Formula & Symmetry & Case & Method & Remark & Calculated band gap [eV] \\
\hline
cubic BaAgSn(001) surface & P2_13, #198 & 7.3 Å film & HISS & - & 0.4 \\
PdAsS & P213 & (001) surface, 11.8 Å film & sX-LDA & doubtful: the gap is so narrow that the bands may be crossed or inverted & 0.1 \\
orthorhombic BaSrZnP2(100) surface & Cmc2_1, #36 & 8.5 Å film & DFT-HSE06 & - & 1.3 \\
rhombohedral MgHfAs2(11-20) surface & R-3m, #166 & 11.4 Å film & r2SCAN+D3(BJ) & doubtful: the gap is so narrow that the bands may be crossed or inverted & 0.1 \\
tetragonal K2Cu2Si3C & I4mm, #107 & - & DFT-HSE06 & - & 1.0 \\
trigonal GaAlSeS & P-3m1, #164 & sheet, 2 layers & DFT-r2SCAN & - & 2.1 \\
TiSnPtS6 & R3 & sheet, 3 layers & mTASK & doubtful: the cells may differ in a second way, such as a distortion that only some of them made, so their differences needn't come from the stated change & 1.7 \\
Mg3Pb4Se7 & C2/m & (100) surface, 8.3 Å film & HSE12 & - & 1.4 \\
tetragonal CaNiCN(100) surface & P4/nmm, #129 & 6.8 Å film & DFT-PBEsol & - & 0.0 \\
ZrFe4Si2 & P42/mnm & (100) surface, 3.4 Å film & DFT-r2SCAN & - & 0.0 \\
tetragonal FrCuF3(100) surface & I4/mcm, #140 & 9.9 Å film & DFT-PBEsol & - & 0.0 \\
tetragonal Ag2HgSiSe4 & I-42m, #121 & - & DFT-HSE06 & - & 0.9 \\